Simulation summary

With OFR2, we obtain for Cu2SnSb [P-6m2] a formation energy per atom of 0.0 eV atom⁻¹.
With MS1, we obtain for Ca3 O9 Sr1 Ta2 [P$\bar{3}$m1] a formation energy per atom of -3.0 eV atom⁻¹.
Calculations on Li3TaSSe3 [R3m] with DFT-r2SCAN yield a formation energy per atom of -1.2 eV atom⁻¹.
Calculations on ordered In$_{0.25}$Ga$_{0.75}$As$_{0.25}$Sb$_{0.75}$ [Amm2] with PBEsol+D3(BJ) (remark: doubtful: it includes the strain energy of another functional's geometry) yield a formation energy per atom of -0.1 eV atom⁻¹.
With DFT-PBEsol, we obtain for Mo1 Pt12 [Im$\bar{3}$] a formation energy per atom of 0.0 eV atom⁻¹.
Calculations on Ag2 Cu1 Sn2 [I4/mmm] with DFT (LDA) (remark: doubtful: it includes the strain energy of another functional's geometry) yield a formation energy per atom of 0.1 eV atom⁻¹.
With PET-MAD-S 1.6 (machine-learned potential), we obtain for ordered Cd$_{0.25}$Hg$_{0.25}$Zn$_{0.5}$S [I$\bar{4}$2m] a formation energy per atom of -0.8 eV atom⁻¹.
With AM05, we obtain for Ba1 H6 Te1 [C2] (remark: doubtful: it includes the strain energy of another functional's geometry) a formation energy per atom of 0.2 eV atom⁻¹.
Calculations on CoPt2Ni3Si6 [P4mm] with DFT-HSE06 (remark: doubtful: it includes the strain energy of another functional's geometry) yield a formation energy per atom of -0.5 eV atom⁻¹.
With MS-PBEl, we obtain for ordered HgSnAs$_{0.5}$Sb$_{1.5}$ [Cm] (remark: doubtful: it includes the strain energy of another functional's geometry) a formation energy per atom of 0.0 eV atom⁻¹.
With PET-OMat-S (machine-learned potential), we obtain for HfCo4Ge3 [I4/mmm] a formation energy per atom of -0.2 eV atom⁻¹.
With MS-B86bl, we obtain for Ag4 Au1 Cu1 Te8 V2 [I$\bar{4}$m2] (remark: doubtful: it includes the strain energy of another functional's geometry) a formation energy per atom of -0.2 eV atom⁻¹.